Calculated properties

Co2MnIn in Fm-3m by DFT-r2SCAN → average volume per atom 14 Å^3/atom
Zn2Si2PAs3 in C2, +3% biaxial strain in the (001) plane by DFT-PBEsol → average volume per atom 21 Å^3/atom
orthorhombic ordered Mg0.5Cd0.25Zn0.25Te0.75Se0.25 in Pmm2, orthorhombic by DFT-r2SCAN → average volume per atom 31 Å^3/atom
trigonal YLi2NaSb2 in P-3m1, trigonal by MACE-MPA-0 (machine-learned potential) → average volume per atom 23 Å^3/atom
monoclinic GaCu3Y2 in Cm, monoclinic by DFT-r2SCAN → average volume per atom 18 Å^3/atom
Sr3LaY3O9 in R3 by MACE-MPA-0+D3(BJ) (machine-learned potential) → average volume per atom 17 Å^3/atom
TaNbBi2 in Pmm2, +2% biaxial strain in the (010) plane by HISS → average volume per atom 23 Å^3/atom
orthorhombic ordered Cd0.25Zn0.75Te0.5Se0.5 in Pmm2, orthorhombic by DFT (LDA) → average volume per atom 26 Å^3/atom
GeO in P213 by DFT-r2SCAN → average volume per atom 14 Å^3/atom
triclinic HgAgLiSiSe3Te in P1, triclinic by DFT-r2SCAN → average volume per atom 26 Å^3/atom
tetragonal AlBP2 in P-4m2, tetragonal, -1.5% strain applied along the [110] axis by DFT-r2SCAN → average volume per atom 16 Å^3/atom
orthorhombic AlIrRuTa in Pmmm, orthorhombic by SevenNet-l3i5 (machine-learned potential) → average volume per atom 15 Å^3/atom
orthorhombic Ga2LaSr in Amm2, orthorhombic by DFT-PBEsol → average volume per atom 28 Å^3/atom
rhombohedral KLuO2 in R-3m, rhombohedral by MACE-MPA-0 (machine-learned potential) → average volume per atom 18 Å^3/atom
tetragonal ordered FeSn0.5Ge0.5 in P4/mmm, tetragonal by DFT-PBEsol → average volume per atom 13 Å^3/atom
monoclinic AgYCaSrSe4 in P2/m, monoclinic, +0.8% (001) biaxial strain by MACE-MPA-0 (machine-learned potential) → average volume per atom 27 Å^3/atom